Calculations on HfRhCuZn (I-4m2) with hybrid DFT (HSE06) yield a volume of 15 Å³ per atom.